Compound, Case, Theory, Remark, Result
reaction CuO(hfac)* → Cu(hfac)* + O* on Cu(111), hfac: hexafluoroacetylacetonate, RPBE//rev-vdW-DF2, this method puts whole depositions too far uphill, reaction energy (each species adsorbed separately) -0.08 eV
otherwise clean Si(001) surface in its 2×1 reconstruction under +3.0% in-plane strain, "reaction BH2* → BH* + H* (decomposition of an adsorbed fragment; the group's H moves to a surface Si atom that is three or more bonds from its site, and its B atom bonds to a surface Si atom that is two bonds from its site) at the two atoms of one dimer (Si-BH2 and Si-H), 2.51 nm² slab cell", HSE06-D3(BJ)//r2SCAN+rVV10, not checked against measurements; a bare dimer is flat rather than buckled in some state; its electronic state is in doubt; on this stretched face a flat dimer may be lower; the surface rearranged as it relaxed, reaction energy -0.55 eV
β-Si3N4(0001) with 6.0 OH and 6.0 NH per nm², "reaction O-[C3H9Si]* + Hf(NMe2)4 → O-Hf(NMe2)3* + [C3H9Si]NMe2 (Hf(NMe2)4 = tetrakis(dimethylamido)hafnium) at a full inhibitor layer of (dimethylamino)trimethylsilane (bound by SiMe3(NMe2) + H* → SiC3H9* + C2H7N; 2.0 per nm²), less one molecule per cell,, 1.50 nm² cell", r2SCAN+rVV10, not checked against measurements; the slab has a lower form, reaction energy (from the separated reactants to the adsorbed products) -1.15 eV
a-HfO2 slab with 6.7 surface OH per nm², "reaction O-H* + Hf(NMe2)4 → O-Hf(NMe2)3* + HNMe2 (Hf(NMe2)4 = tetrakis(dimethylamido)hafnium) at a full inhibitor layer of (dimethylamino)trimethylsilane (bound by SiMe3(NMe2) + H* → SiC3H9* + C2H7N; 2.5 per nm²), lateral cell area: 1.19 nm²", HSE06-D3(BJ)//r2SCAN+rVV10, "not checked against measurements; a surface atom is drawn up, over an unknown barrier; one patch of a glass that a learned potential made", reaction energy (from the separated reactants to the adsorbed products) -0.46 eV; reaction energy (from the separated reactants to the separated products) -0.21 eV
the reaction cyclo[C(CH2CH3)(SiCl3)CHCHCHCH]* → (EtCp)* + SiCl3* on Si-terminated IrSi(011) (axes b < a < c), -, RPBE//rev-vdW-DF2, not checked against measurements, reaction energy (each species adsorbed separately) -0.91 eV
"H-loss step CH2CHC* → CHCHC* + H* on the ScSi(010) slab (Sc/Si-terminated, bulk cell edges c < a < b)", -, r2SCAN+rVV10//rev-vdW-DF2, not checked against measurements, reaction energy (each species adsorbed separately) -0.23 eV
the reaction RuOF* → RuO* + F* on Ru(0001) precovered with 13.8 Zn per nm², 1.02 nm² cell, RPBE//rev-vdW-DF2, this method puts whole depositions too far uphill; the surface itself rearranges, reaction energy (each species adsorbed separately) -0.57 eV
CHCHCHCHC* → CHCHCHC* + CH* on Al/Ni-terminated NiAl(110), -, rev-vdW-DF2, not checked against measurements, reaction energy (each species adsorbed separately) 0.46 eV
reaction Pt(CH3)2(Cp)* → Pt(CH3)(Cp)* + CH3* on Si-terminated PtSi(011) (axes b < a < c), -, rev-vdW-DF2, this method puts whole depositions too far uphill; the surface itself rearranges, reaction energy (each species adsorbed separately) -1.14 eV
pristine Mo(110), "reaction MoO2Cl2 → MoO2Cl* + Cl* at a full inhibitor layer of butylphosphonic acid (bound by BuPO3H2 → PC4H10O3* + ½ H2; 5.9 per nm²), less one molecule per cell,, lateral cell area: 1.54 nm²", rev-vdW-DF2//r2SCAN+rVV10, not checked against measurements; its electronic state is in doubt; other bonds change too; the reference layer relaxed to a lower form, reaction energy (from the separated reactants to the adsorbed products) -0.83 eV
the reaction Ni(iPr-amd)2* → Ni(CH3CH(CH3)NC(CH2)NCH(CH3)CH3)(iPr-amd)* + H* on Ni/Si-terminated NiSi(111), "iPr-amd: N,N'-diisopropylacetamidinate", optB88-vdW//rev-vdW-DF2, this method puts whole depositions too far uphill, reaction energy (each species adsorbed separately) -1.11 eV
reaction SiCl4(a) → SiCl3(a) + Cl(a) on RhSi(011) in the MnP structure with Si termination (axes b < a < c), -, rev-vdW-DF2, not checked against measurements, reaction energy (each species adsorbed separately) -1.37 eV
bare W(110), "reaction HfCl4 → HfCl4* (between the inhibitors) at a full inhibitor layer of diethyl disulfide (bound by Et2S2 → 2 C2H5S*; 2.7 per nm²), less one molecule per cell,, 1.48 nm² cell", rev-vdW-DF2//r2SCAN+rVV10, "not checked against measurements; the inhibitors move aside, over an unknown barrier", reaction energy (from the separated reactants to the adsorbed products) -2.11 eV
reaction AlH(Cp)* → Al(Cp)* + H* on Al-terminated γ-TiAl(110), -, optB88-vdW//rev-vdW-DF2, this method puts whole depositions too far uphill, reaction energy (each species adsorbed separately) -0.39 eV
a-SiO2 with 4.1 F atoms/nm², "etch step (*O)2SiF2 + HF(g) + NH3(g) → (*O)SiF3 + *OH + NH3(g) (HF breaking the Si-O back bond, with NH3 as the proton's relay), reacting Si: initial d(Si-F) = 1.56, 1.58 Å, d(Si-O) = 1.60, 1.61 Å, 1.61 Å bond broken, 1.45 nm² supercell", HSE06-D3(BJ)//r2SCAN+rVV10, "not checked against measurements; one patch of a glass that a learned potential made; one site of one small amorphous model; the surface is metastable, as it has a lower form", "reaction energy (from the separated reactants to the separated products) -0.30 eV; reaction energy (from the separated reactants to the adsorbed products, before desorption) -1.06 eV; desorption energy of the gaseous product 0.76 eV"
PSG with a cation fraction P/(P + Si) of 1/9 (model Si32P4O74), "reaction P-O + HF → P-F + H-O of one molecule with one P-O bond, at a single typical bond 1.57 Å long, where the attacked phosphorus has 4 P–O bonds and the leaving oxygen has 1 O–P and 1 O–Si bonds 132° apart", PBE0-D3(BJ) on r2SCAN+rVV10 geometries, the same calculation in r2SCAN+rVV10 missed its lab check on reaction energies; the glass is a bond-switching model, "reaction energy (from the free gas and the empty glass, negative if favourable) 0.02 eV"